Computed values

Crystal & System & Functional & Remark & O 1s XPS binding energy shift vs. the mean over O atoms in the defect-free film [eV] \\
\hline
InGaZnO$_{4}$ in a low-density amorphous state at 5.24 g/cm³ & O atom (neighbours Zn at 1.94 Å (which has 4 O), Zn at 1.96 Å (4 O), In at 2.00 Å (4 O); 3.72 Å from the defect) at an O vacancy (charge 0; the missing O was bonded to 1 In, 1 Ga and 1 Zn; nearest metals Zn at 1.7 Å, In at 1.7 Å, Ga at 2.8 Å, In at 3.1 Å and Ga at 3.3 Å) & LAK ΔSCF on r2SCAN geometries & not checked against measurements; a learned potential made the glass & -0.73 \\